SrCaHf2Sb4 (P2/m)
functional: SCAN+rVV10
remark: doubtful: it includes the strain energy of another functional's geometry
energy of mixing from CaHfSb2 and SrHfSb2 in the R-3m structure: 5.614 meV/atom